DFT results

Sn2GeF6 in P-1 by r2SCAN => bandgap pressure coefficient αP -116 meV/GPa, theoretical dE_g/d ln V 1.57 eV, theoretical volume deformation potential of the minimum direct band gap 1.01 eV, bulk modulus 13.5 GPa